Simulation summary

GGA-PBEsol predicts that adsorbed atomic B on the (0001) surface of Ru (P63/mmc) (unreconstructed, with the B step (close-packed, with a triangular microfacet), on the vicinal (01-19) surface with terraces 10.5 Å wide on average, between A and B steps in turn, one B per 8.1 Å of step, with B in the terrace's middle, in an fcc hollow, bonded to 3 Ru of the terrace) (remark: not checked against measurements; on a coarse k-mesh; may be a saddle) has an E − E(most stable mid-terrace site) of 0.51 eV.